Simulation summary

According to PBEsol, a neutral Bi_P center in hexagonal Ti2PBi [P63/mmc] (relative to the pure elements, supercell of 32 atoms) has a formation energy of 3.44 eV.

At the MACE-MPA-0 (machine-learned potential) level, a neutral Ga_i center in monoclinic GaAl2P2As [Cm] (relative to the pure elements, supercell of 36 atoms) shows a formation energy of 2.36 eV.

According to OFR2, a neutral V_Se center (site 1 of 6) in monoclinic PdZrMoSe6 [Cm] (relative to the pure elements, supercell of 27 atoms) (remark: doubtful: it includes the strain energy of another functional's geometry) has a formation energy of 1.31 eV.

At the r²SCAN+SOC level, a neutral V_Ge center (site 7 of 7) in orthorhombic SnGe5 [Pmm2] (Sn-rich limit, 24-atom supercell) (remark: doubtful: it includes the strain energy of another functional's geometry) shows a formation energy of 2.60 eV.

According to HSE06, a neutral O_i center in orthorhombic MoPt2 [Cmcm] (Pt-rich limit, 36-atom supercell) (remark: doubtful: it includes the strain energy of another functional's geometry) has a formation energy of 1.45 eV.

At the TM level, a neutral Si vacancy (site 11 of 15) in SnSi15 [Cm] (48-atom cell, Sn-rich) (remark: doubtful: it includes the strain energy of another functional's geometry) shows a formation energy of 1.34 eV.

According to PBEsol, a neutral V_As center in tetragonal BaRu2AsP [I4mm] (relative to the pure elements, supercell of 25 atoms) has a formation energy of 4.45 eV.

At the r2SCAN level, a neutral V_As center in orthorhombic Na3AlAs2 [Ibam] (relative to the pure elements, supercell of 48 atoms) shows a formation energy of 3.18 eV.

At the PET-OMat-S (machine-learned potential) level, a neutral Mo_Zr center in orthorhombic ZrNbMo [Imma] (relative to the pure elements, supercell of 36 atoms) shows a formation energy of 1.11 eV.

According to HSE06, a neutral V_F center (2-fold site) in tetragonal CsMgTlF4 [I4mm] (relative to the pure elements, supercell of 35 atoms) (remark: doubtful: it includes the strain energy of another functional's geometry) has a formation energy of 5.50 eV.

At the PET-OMAD-S (machine-learned potential) level, a neutral V_Si center in tetragonal Cu3SiTe4 [I-42m] (relative to the pure elements, supercell of 32 atoms) shows a formation energy of 1.69 eV.

According to OFR2, a neutral Ag vacancy (14-fold site) in Sc4ZrAg3 [P4/mmm] (32-atom cell, from the pure elements) (remark: doubtful: it includes the strain energy of another functional's geometry) has a formation energy of 1.50 eV.

According to r2SCAN, a neutral Cu_In center in triclinic AgCu3In [P-1] (relative to the pure elements, supercell of 30 atoms) has a formation energy of 0.44 eV.

According to r2SCAN, a neutral Pd_Pt center (next to 5 Ge, 2 Pd, 2 Pt and 1 Si) in monoclinic Pd3Pt5Si2Ge6 [Pm] (relative to the pure elements, supercell of 32 atoms) has a formation energy of 0.16 eV.

At the HSE06 level, a neutral V_Ge center (site 1 of 3) in tetragonal La2Ir3RhGe4 [P-4m2] (relative to the pure elements, supercell of 30 atoms) (remark: doubtful: it includes the strain energy of another functional's geometry) shows a formation energy of 2.48 eV.

At the mBEEF level, a neutral Sb interstitial in BaIrSbO6 [P312] (27-atom cell, from the pure elements) (remark: doubtful: it includes the strain energy of another functional's geometry) shows a formation energy of -1.78 eV.

According to PBEsol, a neutral V_Bi center (6-fold site) in rhombohedral Bi4As3 [R-3m] (Bi-rich limit, 28-atom supercell) has a formation energy of 0.63 eV.

According to r2SCAN, a neutral V_Nb center (site 1 of 4) in tetragonal Nb7Mo [P4/mmm] (Mo-rich limit, 32-atom supercell) has a formation energy of 2.95 eV.

According to PBEsol, a neutral V_As center (next to 6 Hf) in trigonal ordered Hf0.5Zr0.5Sb0.5As0.5 [P-3m1] (relative to the pure elements, supercell of 32 atoms) has a formation energy of 4.31 eV.

At the vdW-DF2 level, a neutral Nb-on-Co antisite in NbRhCo4 [F-43m] (24-atom cell, from the pure elements) (remark: doubtful: it includes the strain energy of another functional's geometry) shows a formation energy of 1.04 eV.

At the PET-OMat-S (machine-learned potential) level, a neutral Vac_Se center (site 4 of 4) in orthorhombic W2MoVSe8 [Pmm2] (relative to the pure elements, supercell of 24 atoms) (remark: doubtful: it includes the strain energy of another functional's geometry) shows a formation energy of 2.39 eV.

At the PBEsol level, a neutral Ca vacancy in CaMg2MnSe4 [Fmmm] (32-atom cell, from the pure elements) shows a formation energy of 3.89 eV.

At the PBEsol level, a neutral H_i center in cubic dimanganese trioxide (Mn2O3) [Ia-3] (O-rich limit, 40-atom supercell) shows a formation energy of 1.44 eV.

According to SevenNet-l3i5 (machine-learned potential), a neutral V_Sc center (site 1 of 3) in monoclinic Sc5NO5 [C2/m] (relative to the pure elements, supercell of 33 atoms) has a formation energy of 0.97 eV.

According to LDA, a neutral V_Se center in rhombohedral ordered Sn0.5Ge0.5Se0.25Te0.75 [R3m] (relative to the pure elements, supercell of 32 atoms) (remark: doubtful: it includes the strain energy of another functional's geometry) has a formation energy of 2.68 eV.

At the GAM level, a neutral V_Sr center (site 1 of 3) in monoclinic ordered Ba0.25Sr0.75ZrO3 [Pm] (relative to the pure elements, supercell of 40 atoms) (remark: doubtful: it includes the strain energy of another functional's geometry) shows a formation energy of 7.48 eV.

At the PBEsol level, a neutral Se_i center in rhombohedral ScZrPSe [R3m] (relative to the pure elements, supercell of 52 atoms) shows a formation energy of 2.90 eV.

According to PET-OMAD-S (machine-learned potential), a neutral Pt_Zn center in tetragonal PtPd9Zn2 [P4/mmm] (relative to the pure elements, supercell of 48 atoms) has a formation energy of 1.06 eV.

At the r²SCAN+SOC level, a neutral Sn_Sr center in trigonal SrCu2SnSb2 [P-3m1] (relative to the pure elements, supercell of 24 atoms) (remark: doubtful: it includes the strain energy of another functional's geometry) shows a formation energy of 3.14 eV.

According to PBEsol, a neutral N_i center in monoclinic RuPtO4 [P21/c] (relative to the pure elements, supercell of 24 atoms) has a formation energy of 3.23 eV.

At the PET-OMat-S (machine-learned potential) level, a neutral V_Ni center (site 4 of 4) in tetragonal Ni9CuSi2 [P4/mmm] (relative to the pure elements, supercell of 48 atoms) shows a formation energy of 1.37 eV.

At the LDA level, a neutral Li interstitial in Tl2PbZrS4 [C2/c] (32-atom cell, from the pure elements) (remark: doubtful: it includes the strain energy of another functional's geometry) shows a formation energy of -0.38 eV.